| Compound | Symmetry | Theory | Remark | Linear electro-optic coefficient r51 [pm/V] | Linear electro-optic coefficient r13 [pm/V] | Linear electro-optic coefficient r33 [pm/V] | Linear electro-optic coefficient r23 [pm/V] | Linear electro-optic coefficient r42 [pm/V] |
|---|---|---|---|---|---|---|---|---|
| Rb2LiVO4 | Cmc21 | r²SCAN | signs depend on the cell's orientation | -2.97 | -2.57 | 2.06 | 0.71 | 0.56 |